Computed values

Hg2Mg2S3Se (No. 160), biaxially strained by -3% in the (11-20) plane by r2SCAN meta-GGA → volume per atom 24.4 Å³/atom
Zr2P2O (No. 12) by r2SCAN meta-GGA → D(E) averaged from about 0.2 eV below to about 0.2 eV above EF 0.146 states/eV per atom
VZnAg2Te4 (No. 82) by r2SCAN meta-GGA → softest optical mode frequency at q = 0 (negative if unstable) 33.13 cm⁻¹
Bi2GeO5 (No. 36) by r2SCAN meta-GGA (remark: without LO-TO splitting) → maximum zone-center phonon frequency (no LO-TO splitting) 855 cm⁻¹
SrYIr4 (F-43m), on the lattice of CaYIr4 by r²SCAN+SOC → D(E) averaged from about 0.2 eV below to about 0.2 eV above EF 0.866 states/eV per atom
CdAg2GeSeSTe2 (No. 8) by DFT (PBEsol) → bulk modulus K 50 GPa
CdRb2F2I2 (No. 139), biaxially strained by -1.5% in the (001) plane by HSE06 hybrid DFT → calculated min. direct gap 3.642 eV
Ti3Pt2PdCu2Al (Amm2) by r2SCAN meta-GGA → density ρ 10.02 g/cc, nearest-neighbor distance averaged over all atoms 2.606 Å, length of lattice vector a 2.803 Å, unit-cell edge length b 12.82 Å, lattice constant c 7.328 Å, ⟨dNN⟩ (Cu site, 12-fold coordination) 2.748 Å